Crystal & Space group & Functional & States at the Fermi level [per eV per atom] \\
\hline
Sc3ZnN & Imma & r2SCAN & 0.11 \\